We ran RPBE-D3//r2SCAN+rVV10 on W(CO)6 adsorbed on hydroxylated monoclinic HfO2(-111) with 2.3 × 10¹⁴ terminal and 2.3 × 10¹⁴ bridging OH per cm² (coverage 0.76 per nm², intact) (remark: not checked against measurements; a bond of the surface opens) and found that its adsorption energy (negative if bound) is -0.42 eV.
We ran rev-vdW-DF2//r2SCAN+rVV10 on TiCl4 on unpassivated GaSb(110) (coverage 0.63 per nm², intact) (remark: the same calculation in r2SCAN+rVV10 missed its lab check) and found that its adsorption energy (negative if bound) is -0.67 eV.
When SiH3(NEt2) adsorbed on Si(100)-(2×1), with one OH and one H on each dimer, and every OH on the same side of the row (coverage 0.85 per nm², intact) is calculated with r2SCAN+rVV10 (remark: not checked against measurements), the adsorption energy (negative if bound) is -0.67 eV.
When SnCl4 adsorbate on the (101) surface of α-cristobalite SiO2 with a single silanol coverage of 4.9 per nm² (coverage 0.61 per nm², intact) is calculated with RPBE-D3//r2SCAN+rVV10 (remark: the same calculation in r2SCAN+rVV10 missed its lab check), the adsorption energy (negative if bound) is -0.41 eV.
When hexafluorobutadiene adsorbed on fluorinated β-Ga2O3(010), with 2.9 terminal F and 8.7 bridging F per nm² (coverage 0.73 per nm², intact) is calculated with rev-vdW-DF2//r2SCAN+rVV10 (remark: not checked against measurements; the surface is metastable, as it has a lower form), the adsorption energy (negative if bound) is -0.64 eV.
We ran ωB97M-V//r2SCAN+rVV10 on N2O on the fluorinated rutile TiO2(110) surface carrying 5.2 terminal and 5.2 bridging F atoms per nm² (coverage 0.87 per nm², intact) (remark: not checked against measurements; depends on the slab's thickness; the surface is metastable, as it has a lower form) and found that its adsorption energy (negative if bound) is -0.23 eV.
When CH3CHCCCH2 on the Ru/Si-terminated CsCl-type RuSi(110) surface is calculated with optB88-vdW//rev-vdW-DF2 (remark: the same calculation in rev-vdW-DF2 missed its lab check), the adsorption energy (negative if bound) is -2.36 eV and the formation energy (against CH4(g) and H2(g)) is 5.01 eV.
When AlH(CH3)Cl(ads) on NiAl(110) with Al/Ni termination is calculated with optB88-vdW//rev-vdW-DF2 (remark: the same calculation in rev-vdW-DF2 missed its lab check), the adsorption energy (negative if bound) is -1.87 eV and the formation energy (against Al(s), CH4(g), HCl(g) and H2(g)) is -2.11 eV.